HfFeZn2 (space group Cmcm, #63) was studied in r2SCAN, where its orbital-resolved DOS at EF for Hf 5d (eV⁻¹ per Hf atom) equals 0.95, its orbital-resolved DOS at EF for Fe 3d (eV⁻¹ per Fe atom) equals 0.79 and its orbital-resolved DOS at EF for Zn 3d (eV⁻¹ per Zn atom) equals 0.016.

SrPd4Au8 (space group I4/mmm, #139) was studied in r2SCAN, where its orbital-resolved DOS at EF for Sr 4d (eV⁻¹ per Sr atom) equals 0.20, its orbital-resolved DOS at EF for Pd 4d (eV⁻¹ per Pd atom) equals 0.36 and its orbital-resolved DOS at EF for Au 5d (eV⁻¹ per Au atom) equals 0.10.

Ti5CrRu6 (space group Immm, #71) was studied in r2SCAN, where its orbital-resolved DOS at EF for Ti 3d (eV⁻¹ per Ti atom) equals 0.26, its orbital-resolved DOS at EF for Cr 3d (eV⁻¹ per Cr atom) equals 0.98 and its orbital-resolved DOS at EF for Ru 4d (eV⁻¹ per Ru atom) equals 0.21.

La5Al4 (space group C2/m) was studied in r2SCAN, where its orbital-resolved DOS at EF for La 5d (eV⁻¹ per La atom) equals 0.73, its orbital-resolved DOS at EF for La 4f (eV⁻¹ per La atom) equals 0.093 and its orbital-resolved DOS at EF for Al 3p (eV⁻¹ per Al atom) equals 0.31.

Sr2MgAg3 (space group Cm, #8) was studied in r2SCAN, where its orbital-resolved DOS at EF for Sr 4d (eV⁻¹ per Sr atom) equals 0.64 and its orbital-resolved DOS at EF for Ag 4d (eV⁻¹ per Ag atom) equals 0.028.

Sc4CN (space group P2/m, #10) was studied in r2SCAN, where its orbital-resolved DOS at EF for Sc 3d (eV⁻¹ per Sc atom) equals 0.86, its orbital-resolved DOS at EF for C 2p (eV⁻¹ per C atom) equals 0.049 and its orbital-resolved DOS at EF for N 2p (eV⁻¹ per N atom) equals 0.025.

Mg5Pd4Al (space group P4/mmm, #123) was studied in r2SCAN, where its orbital-resolved DOS at EF for Pd 4d (eV⁻¹ per Pd atom) equals 0.16 and its orbital-resolved DOS at EF for Al 3p (eV⁻¹ per Al atom) equals 0.39.

Ba2Au3Zn2 (space group Cmcm, #63) was studied in r2SCAN, where its orbital-resolved DOS at EF for Ba 5d (eV⁻¹ per Ba atom) equals 0.75, its orbital-resolved DOS at EF for Au 5d (eV⁻¹ per Au atom) equals 0.045 and its orbital-resolved DOS at EF for Zn 3d (eV⁻¹ per Zn atom) equals 0.005.

Within r2SCAN, Cr3AlC2 (space group P6_3/mmc, #194) is found to have an orbital-resolved DOS at EF for Cr 3d (eV⁻¹ per Cr atom) of 0.95, an orbital-resolved DOS at EF for Al 3p (eV⁻¹ per Al atom) of 0.13 and an orbital-resolved DOS at EF for C 2p (eV⁻¹ per C atom) of 0.21.

Ta2PtTe6 (space group C2/m, #12) was studied in r2SCAN+rVV10, where its orbital-resolved DOS at EF for Pt 5d (eV⁻¹ per Pt atom) equals 0.14, its orbital-resolved DOS at EF for Ta 5d (eV⁻¹ per Ta atom) equals 1.04, its orbital-resolved DOS at EF for Te 5s (eV⁻¹ per Te atom) equals 0.009 and its orbital-resolved DOS at EF for Te 5p (eV⁻¹ per Te atom) equals 0.33.

Within r2SCAN, Sr3CaAg (space group Cm, #8) is found to have an orbital-resolved DOS at EF for Sr 4d (eV⁻¹ per Sr atom) of 0.88, an orbital-resolved DOS at EF for Ca 3d (eV⁻¹ per Ca atom) of 0.58 and an orbital-resolved DOS at EF for Ag 4d (eV⁻¹ per Ag atom) of 0.022.

Within r2SCAN, YCu4In6 (space group I-42m, #121) is found to have an orbital-resolved DOS at EF for Y 4d (eV⁻¹ per Y atom) of 0.58, an orbital-resolved DOS at EF for Cu 3d (eV⁻¹ per Cu atom) of 0.070, an orbital-resolved DOS at EF for In 5s (eV⁻¹ per In atom) of 0.099 and an orbital-resolved DOS at EF for In 5p (eV⁻¹ per In atom) of 0.22.